{"compound": "CuGePSe", "space_group": "R3m", "system": "ion: Cu, by: vacancy, directions: 1", "method": "a learned potential (on structures that it relaxed and DFT didn't)", "activation energy for copper migration by the vacancy mechanism along the most favourable path, from a machine-learned interatomic potential [eV]": 0.98}